Computed values

Calculations on Li2ThGeSe3S (space group Pm) with revTPSS yield a CBM effective mass of 0.72 mₑ.
With HSE06, we obtain for barium yttrium oxide (BaY₂O₄) (space group Fd3̄m) a CBM effective mass of 0.46 mₑ.
Calculations on Al4C2SSe (space group I-4) with LDA yield a CBM effective mass of 0.31 mₑ.
Calculations on YSc₃S₆ (space group Cm) with LDA (remark: doubtful) yield a CBM effective mass of 0.64 mₑ.